Calculated properties

Q: What does r2SCAN with HSE06 band edges give for a Ga_i center in Ga2Sr3O6 (I4/mmm) (under the most favorable growth conditions for the defect) (remark: further charges may be stable)?
A: The ΔEf(q = +3) with the Fermi energy at the VBM is -3.12 eV and the ΔEf(q = +1) with the Fermi energy at the VBM is 1.95 eV.

Task: estimate the r2SCAN meta-GGA result for a (010)-oriented surface of MnCoYBaO5 (Pm) (CoMnO3 termination above BaYO2).
Answer: work function φ 4.70 eV

Task: estimate the HSE06 hybrid DFT result for the (10-1) surface of HfS3 (P21/m) (ending in half a plane of S over Hf, half a plane of S and S, from the bulk band edges).
Answer: IP 6.25 eV

Task: estimate the r2SCAN with HSE06 band edges result for a Va_O center in ZrHf7O16 (P1) (Wyck. 1a, frac. coords. 0.19 0.55 0.4, most defect-favoring growth limit) (remark: further charges may be stable).
Answer: energy of defect formation with the Fermi level at the gap centre -0.35 eV

Task: estimate the r2SCAN meta-GGA result for the (01-12) surface of FeRh4Ge2 (R-3m) (ending in half a plane of Fe over 2 Rh).
Answer: direction-averaged surface stress (tensile positive) 1.3 N/m

Task: estimate the r2SCAN meta-GGA result for a (010)-oriented surface of brannerite-type V2CuO6 (C2/m) (V2CuO6 termination above V2CuO6).
Answer: displacement of surface vanadium atoms away from the middle of the slab -0.17 angstrom and displacement of surface copper atoms away from the middle of the slab -0.10 angstrom

Q: What does r2SCAN meta-GGA give for a Va_Rh[0] center in GaRh4Y2Si3 (P-4m2) (2g site at (0, 0.5, 0.64), under Rh-rich conditions)?
A: The defect formation energy without geometry optimisation is 2.30 eV and the change in total magnetization is 0.0 Bohr magnetons.

Task: estimate the DD-RSH-CAM result for a F_Te center in Sn2TeS3 (C2/m) (remark: further charges may be stable).
Answer: charge-state transition level (+/0) referenced to the VBM 1.20 eV and charge-state transition level (+/0) under the CBM 0.03 eV

Q: What does r2SCAN with HSE06 band edges give for B vacancy in MgB12C2 (Imma) (site 8h at 0 0.09 0.68) (remark: further charges may be stable)?
A: The unpaired electron count at charge +2 is 1, the unpaired electron count at charge 0 is 1, the unpaired electron count at charge -1 is 2 and the unpaired electron count at charge -2 is 1.

Q: What does HSE06 hybrid DFT give for Sm on the Pt site in PtSm₂BaO₅ (P4/mbm, No. 127) (remark: 4f levels left out)?
A: The charge-state transition level (+/-) referenced to the VBM is 2.87 eV and the charge-state transition level (+/-) under the CBM is 1.03 eV.

Task: estimate the r2SCAN meta-GGA result for a (100)-oriented surface of Al2NiFe (P4/mmm) (FeAl termination above NiAl).
Answer: work function φ 4.66 eV

Task: estimate the HSE06 hybrid DFT result for a Va_Se center in Ba2GeTe2Se2 (P21/m) (remark: further charges may be stable).
Answer: charge-state transition level (2+/0) referenced to the VBM 0.44 eV and charge-state transition level (2+/0) under the CBM 1.11 eV

Q: What does r2SCAN meta-GGA give for a (123)-oriented surface of Mg7Ba6F26 (Immm) (a half layer of F termination above F, 2 F, F, a half layer of F and MgF5)?
A: The displacement of surface fluorine atoms away from the middle of the slab is -0.69 angstrom.

Q: What does r2SCAN meta-GGA give for dilute-limit Sn incorporation in InCu2Pd5Ca2 (P4/mbm) (remark: it replaces In)?
A: The enthalpy of solution at saturation is -0.01 eV and the solute misfit volume is -0.5 Å³ per solute atom.

Task: estimate the r2SCAN+rVV10 result for Ti2PoSe6 (C2/m).
Answer: ionization potential of the 2D sheet 5.85 eV, electron affinity of an isolated layer 5.29 eV, vertical distance between the top and bottom atoms of a layer 3.23 angstrom, layer strain upon isolation from the bulk 0.0 %, d_interlayer (bulk) 6.25 angstrom and shortest interlayer contact distance d_min 3.46 angstrom

Q: What does r2SCAN with HSE06 band edges give for a F_Se center in ScCuSrSe3 (P21/m) (2e position (0.55, 0.25, 0.84), grown under conditions most conducive to this defect)?
A: The ΔEf(q = +1) with the Fermi energy at the VBM is 1.04 eV and the ΔEf(q = 0) with the Fermi energy at the VBM is 2.31 eV.